First-principles data

We ran rev-vdW-DF2 on RbCu2S2 [Pnnm] and found that its magnetization M is 0.00 μB per atom.